DFT results

monoclinic MnPd2Au2 intermetallic (C2/m) was studied in r²SCAN, where its average net Bader charge per Mn atom equals 1.04 e, its average net Bader charge per Pd atom equals -0.18 e and its average net Bader charge per Au atom equals -0.34 e. monoclinic ordered K0.5Li0.5PO3 (P2_1/c) was studied in r²SCAN, where its average net Bader charge per K atom equals 0.91 e, its average net Bader charge per Li atom equals 0.91 e, its average net Bader charge per P atom equals 3.85 e and its average net Bader charge per O atom equals -1.59 e. Within r2SCAN+U, Cr2(SO4)3 (R-3) is found to have an average net Bader charge per Cr atom of 2.03 e, an average net Bader charge per S atom of 4.15 e and an average net Bader charge per O atom of -1.38 e. tetragonal Mg2MnO4 (magnesium manganese oxide) (P4_122) was studied in r2SCAN+U, where its average net Bader charge per Mg atom equals 1.75 e, its average net Bader charge per Mn atom equals 2.01 e and its average net Bader charge per O atom equals -1.38 e.